Simulation summary

Q: What does DFT (LDA) give for Sc<sub>2</sub>CI<sub>2</sub> (R-3m, No. 166) (initial structure: C2/m)?
A: The atomic volume is 22 A^3/atom.

Task: estimate the SOGGA result for Mn3PtPdNi7 (Pmmm) (at 3 GPa).
Answer: average DOS within approximately ±0.4 eV of the Fermi level 1.094 states/eV per atom, spin polarization near E<sub>F</sub> 13.32 % and maximum local spin moment 3.227 μB

Q: What does DFT-r2SCAN give for Ca<sub>3</sub>Hg (Cmcm, No. 63)?
A: The heat of formation is -0.3 eV/atom.
As measured, Ca3Hg (Pnma) has a formation enthalpy of -118 kJ/mol (298 K, Knudsen effusion mass spectrometry).

Q: What does MEAM (force field) give for Mn<sub>5</sub>Co (P-62m, No. 189)?
A: The C44 is 31.79 GPa, the Voigt-Reuss-Hill Poisson ratio ν<sub>VRH</sub> is 0.378, the polycrystalline longitudinal elastic wave velocity v<sub>l</sub> is 5.121 km/s, the polycrystalline shear wave velocity is 2.268 km/s and the Debye temperature Θ<sub>D</sub> from the average sound velocity is 332.2 K.